Compound & Symmetry & Theory & max. AM spin splitting [eV] & Average altermagnetic spin splitting [eV] & Energy of the lowest non-altermagnetic order relative to the lowest altermagnetic order [meV per magnetic atom] \\
\hline
Fe2HF7 & I41md & r²SCAN+U & 0.26 & 0.036 & 3.3 \\
Fe2ReO6 & P42/mnm & r²SCAN+rVV10 & 0.60 & 0.107 & 40.2 \\